Calculated properties

formula & space group & system & functional & remark & surface energy [J/m²] \\
\hline
ClF₅ & Pnma, orthorhombic & (110)-oriented surface & r2SCAN & - & 0.03 \\
MnFeSi₂ & P2₁, monoclinic & (210)-oriented surface & r2SCAN & - & 1.91 \\
Ni₂Pd₂Au & P3̄m1, trigonal & (011̄1)-oriented surface & r2SCAN & - & 1.39 \\
SrPdSi & P2₁3, cubic & (502)-oriented surface & r2SCAN & - & 1.09 \\
tetragonal perovskite BaTiO₃ & - & (210)-oriented surface & r2SCAN & - & 0.98 \\
Cd3ZnTe4 & P-43m & (310) surface & r2SCAN+rVV10 & perhaps lowered by a distortion & 0.49 \\
Rb₃LiGe₂Si₂ & Pnma, orthorhombic & (001)-oriented surface & r2SCAN & - & 0.24 \\
LiSr6Ca4Cr6O26 & P-3 & (0001) surface & r2SCAN & - & 0.56 \\
Ba₂BiGaO₆ & Fm3̄m, cubic & (311)-oriented surface, same orientation, cut at a different position & r2SCAN & - & 0.91 \\
Ca₂CuTaO₆ & P2₁/c, monoclinic & (010)-oriented surface & r2SCAN & - & 1.30 \\
ScCuSi & P6̄2m, hexagonal & (101̄0)-oriented surface & r2SCAN & - & 1.90 \\
NaIn₃ & Pm3̄m, cubic & (221)-oriented surface & r2SCAN & - & 0.44 \\
V₃Tc₃MnRu & R3̄m, rhombohedral & (112̄0)-oriented surface & r2SCAN & - & 2.95 \\
Sr₂Bi₂O₇ & Imma, orthorhombic & (110)-oriented surface & r2SCAN & may be polar & 1.03 \\
InGaGe₂Te & C222₁, orthorhombic & (150)-oriented surface & r2SCAN+rVV10 & - & 0.69 \\
NaMn₄N₄ & I4/m, tetragonal & (120)-oriented surface & r2SCAN & - & 1.13 \\
low-temperature tetragonal Pr₂NiO₄ & - & (111)-oriented surface & r2SCAN+U & - & 1.17 \\
BaHfSe₃ & Pnma, orthorhombic & (101)-oriented surface & r2SCAN+rVV10 & - & 0.57 \\
L12 Ni3Ge & Pm-3m & (110) surface & r2SCAN & - & 2.15 \\
MnGa & I4₁/amd, tetragonal & (213)-oriented surface & r2SCAN & - & 1.37 \\
Ni4GaAl2 & I4/mmm & (105) surface, no spin & r2SCAN & - & 1.87 \\
As₂Se₃ & C2/m, monoclinic & (201)-oriented surface & r2SCAN+D4 & - & 0.20 \\
AgBiS & Pnma, orthorhombic & (001)-oriented surface & r2SCAN+rVV10 & - & 0.27 \\
Ta2Mn3Co & R-3m & (01-12) surface & r2SCAN & - & 2.85 \\
KNaTi₂Te₄ & P2/c, monoclinic & (011)-oriented surface & r2SCAN & - & 0.26 \\
CrRhPt2 & P4/mmm & (001) surface & r2SCAN & - & 2.30 \\
CaCu6O8 & Fm-3m & (211) surface & r2SCAN & - & 0.87 \\
NaCa₂YFe₂Nb₂O₁₂ & Cc, monoclinic & (111)-oriented surface & r2SCAN & - & 1.18 \\
Cs6CdBr6Cl2 & Fm-3m & (410) surface & r2SCAN+rVV10 & - & 0.18 \\
MnGe & P4/mmm, tetragonal & (112)-oriented surface & r2SCAN & - & 0.82 \\
MgNiCr₄S₈ & I4̄m2, tetragonal & (110)-oriented surface & r2SCAN & - & 0.72 \\
CaMnBeAs₂ & P3m1, trigonal & (112̄2)-oriented surface & r2SCAN & - & 0.82 \\